{"formula": "Sr2CuO4", "sg": "I4/mmm", "xc": "r²SCAN", "volume [Å³ per atom]": 13.0}